Computed values

| formula | space group | case | method | result |
|---|---|---|---|---|
| O3 Se5 Zn4 | P4̄3m | - | DFT (LDA) | density of states N(E) averaged over approximately EF ± 0.4 eV 0.941 states/eV per atom |
| Ni7 Pd3 | P6̄m2 | - | LDA (VWN) | density of states N(E) averaged over approximately EF ± 0.4 eV 1.661 states/eV per atom; spin polarization around the Fermi energy -55.27 %; largest on-site spin moment 0.730 μB |
| Al1 Ba2 | I4/mmm | - | DFT-HSE06 | density of states N(E) averaged over approximately EF ± 0.4 eV 0.724 states/eV per atom |
| beta-ZrSi | Cmcm | substitutional Ti impurity at the Zr site, 1 in 12 | DFT-HSE06 | density of states N(E) averaged over approximately EF ± 0.4 eV 0.271 states/eV per atom |
| Rh2 Ti2 Y1 | I4/mmm | - | r2SCAN+D3(BJ)+SOC | density of states N(E) averaged over approximately EF ± 0.4 eV 0.868 states/eV per atom |
| TiTaNb2N4 | P4mm | neutral Nb-on-Ti antisite, 32-atom cell | DFT-HSE06 | density of states N(E) averaged over approximately EF ± 0.4 eV 0.351 states/eV per atom |
| U2Co2In | P4/mbm | - | LDA+SOC | density of states N(E) averaged over approximately EF ± 0.4 eV 1.933 states/eV per atom |
| CoNiAgCu | Pmm2 | - | DFT-r2SCAN | density of states N(E) averaged over approximately EF ± 0.4 eV 0.690 states/eV per atom; spin polarization around the Fermi energy -56.93 %; largest on-site spin moment 2.074 μB |
| Ir4Pt4Cu3Ni3 | P1 | - | DFT-PBEsol | density of states N(E) averaged over approximately EF ± 0.4 eV 1.251 states/eV per atom; mixing enthalpy with respect to C2/m Ir₂Pt₂Cu₃ and C2/m Ir₂Pt₂Ni₃ 7.354 meV atom⁻¹ |
| Ba4Zn3Ge | Pmm2 | Sn substituting for Ge, 1 in 4 | DFT (LDA) | density of states N(E) averaged over approximately EF ± 0.4 eV 0.863 states/eV per atom |
| N1 Sc1 Ti1 | Pnma | neutral Ti-site vacancy, 24-atom cell | DFT-HSE06 | density of states N(E) averaged over approximately EF ± 0.4 eV 0.537 states/eV per atom |
| orthorhombic Co₂Si | - | substitutional Ni impurity at the Si site, 1 in 8 | DFT-r2SCAN | density of states N(E) averaged over approximately EF ± 0.4 eV 0.689 states/eV per atom; spin polarization around the Fermi energy -43.98 %; net spin magnetic moment per cell 16.65 μB; largest on-site spin moment 1.488 μB |